Simulation summary

| Compound | Space group | Method | Frequency ω of the strongest infrared-active mode [cm⁻¹] | Integrated molar absorption coefficient of the strongest IR band [km/mol] | Total integrated IR intensity [km/mol] | Highest LO frequency of the IR-active modes [cm⁻¹] |
|---|---|---|---|---|---|---|
| BiCePd | F-43m, cubic | r2SCAN+rVV10 and HSE06 | 133 | 196 | 196 | 142 |
| Ga$_{9}$O$_{2}$S$_{13}$Tl$_{3}$ | P-6, hexagonal | r²SCAN | 611 | 2625 | 10150 | 630 |
| HfMgN$_{2}$ | Pnma, orthorhombic | r²SCAN | 352 | 1326 | 5389 | 774 |
| AgCd$_{2}$GaTe$_{4}$ | I-42m, tetragonal | r2SCAN+rVV10 and r2SCAN | 199 | 306 | 974 | 210 |
| C$_{9}$H$_{6}$N$_{12}$S$_{4}$Zn$_{4}$ | R3m, rhombohedral | r2SCAN+rVV10 and r2SCAN | 2145 | 3676 | 8449 | 3251 |
| La$_{2}$O$_{2}$S$_{3}$Sn | Pnma, orthorhombic | r²SCAN | 274 | 1419 | 5731 | 519 |
| Sc2Hf2O7 | C2/m | r²SCAN | 498 | 2263 | 11548 | 1001 |
| Fe$_{4}$Mn$_{3}$O$_{24}$V$_{6}$ | P-1, triclinic | r2SCAN+U and HSE06 | 680 | 6889 | 43766 | 1011 |